First-principles data

With DFT-r2SCAN, we obtain for Mo4PdTa5 [P4/mmm] an interband ε2 (3 eV) of 18 and an interband ε2 (5 eV) of 16.
Calculations on PmDyV2O8 [I-4m2] with DFT-r2SCAN (remark: 4f levels left out) yield an energy above hull of 5 meV/atom and a density of 5.40 g/cm³.